We ran r²SCAN-L on HfCrIr6 [P4/mmm] (on the lattice of HfCrPt6) and found that its DOS within ~0.2 eV of EF is 0.811 states/eV per atom, its degree of spin polarisation around EF is 29.50 % and its maximum local spin moment is 2.075 μB.

We ran DFT-PBEsol on Ge1 Ni2 V1 [I4/mmm] and found that its cell volume per atom is 12 A^3/atom.

We ran DFT-r2SCAN on Al2 Cu1 Ti2 [R3m] (-1% uniaxial strain along [0001]) and found that its DOS within ~0.2 eV of EF is 0.649 states/eV per atom, its strain energy per atom is 1.109 meV per atom and its σ (uniaxial, tension positive) is -2.334 GPa.

When BaZrSe3 [I4/mcm] is calculated with N12, the cell volume per atom is 27 A^3/atom.

We ran MN12-SX on chalcopyrite silver indium sulfide [I-42d] (-1.5% uniaxial strain along [110]) and found that its calculated direct band gap is 1.243 eV. Experimentally, unstrained AgInS2 (chalcopyrite, I-42d) has a band gap of 1.9 eV.

We ran SCAN on Al1 As1 Cs1 H1 [P3m1] (+2.4% biaxial strain in the (0001) plane) and found that its directionally averaged hole effective mass (harmonic mean) is 1.200 m0, its strain energy per atom is 7.666 meV per atom and its avg. in-plane stress (+ = tension) is 2.045 GPa.

When Pb4 Si3 Sn5 [P3m1] is calculated with TASK, the DOS within ~0.4 eV of EF is 0.145 states/eV per atom.

When Al2 F8 Hf1 [C2/m] is calculated with DFT (LDA) (remark: doubtful), the CBM effective mass is 8.42 m0.

When Al3 Mn1 Ni2 Y3 [P-62m] is calculated with SevenNet-0 (machine-learned potential), the E_form is -0.5 eV/atom.

When Cd2 Sb1 Zr1 [I-4m2] is calculated with PET-OMAD-S (machine-learned potential) (remark: without LO-TO splitting), the highest Γ-point phonon frequency is 170 1/cm.

We ran MACE-MPA-0 (machine-learned potential) on Co1 Cu4 Ti3 [P4mm] and found that its arithmetic mean of the Voigt and Reuss shear moduli is 35.21 GPa, its isotropic Young's modulus in the Voigt–Reuss–Hill (VRH) scheme is 96.76 GPa, its C11 is 138.7 GPa, its C12 is 118.9 GPa, its C13 is 117.3 GPa and its C33 is 178.7 GPa.

When Ca1 Ga1 Sn1 [P63/mmc] is calculated with AM05 (remark: doubtful: it includes the strain energy of another functional's geometry), the E_form is -0.5 eV/atom.

When Ta3Nb2Ni [Cmmm] (on the lattice of Ta3V2Ni) is calculated with vdW-DF, the DOS within ~0.2 eV of EF is 0.785 states/eV per atom.

We ran DFT-PBEsol on Br3 Mn1 Tl1 [Pm-3m] (remark: doubtful) and found that its CBM effective mass is 1.04 m0.

We ran r²SCAN+rVV10 on PbC2O4 [C2/c] (+0.8% biaxial strain in the (010) plane) and found that its largest O–ligand distance in the first coordination shell is 1.268 Å and its strain perpendicular to the (010) plane is -1.048 %.

When Co3 Cr1 V4 [P4/mmm] (+2% biaxial strain in the (001) plane) is calculated with DFT-PBEsol, the magnetic moment is 0.6 Bohr magnetons per atom.

When VMo2TaSe8 [P3m1] (+1.5% uniaxial strain along [11-20]) is calculated with HSEsol, the calculated bandgap energy is 0.0 eV.

We ran PET-MAD-S 1.6 (machine-learned potential) on Hf1 Ta1 W2 [Fm-3m] and found that its lowest ω_opt(Γ) (< 0 if imaginary) is 115.0 1/cm.

We ran DFT (LDA) on As3 Ga1 In3 N1 [R3m] (at 8 GPa) and found that its DOS within ~0.2 eV of EF is 0.129 states/eV per atom.

When Na1 O9 Rb2 Ta3 [P-3m1] is calculated with MACE-MPA-0 (machine-learned potential), the arithmetic mean of the Voigt and Reuss shear moduli is 113.7 GPa, the isotropic Young's modulus in the Voigt–Reuss–Hill (VRH) scheme is 281.5 GPa, the C11 is 326.7 GPa, the C12 is 98.41 GPa, the C13 is 114.1 GPa and the C33 is 307.7 GPa.

When C2 Hf4 In1 Sb1 [P-6m2] (at 7.5 GPa) is calculated with WC (remark: doubtful: the average over energy may be far from the value at the Fermi level itself, and can even change the other way), the DOS within ~0.2 eV of EF is 0.332 states/eV per atom.

We ran HSE12 on Ba2 Bi1 Hg1 Sb1 [Cmc21] (+1.5% biaxial strain in the (001) plane) and found that its calculated direct band gap is 0.381 eV.

When ZrNb2N [P4/nmm] is calculated with DFT-HSE06, the cell volume per atom is 15 A^3/atom.

When LiIBr2 [R-3m] is calculated with SCAN, the directionally averaged hole effective mass (harmonic mean) is 1.097 m0.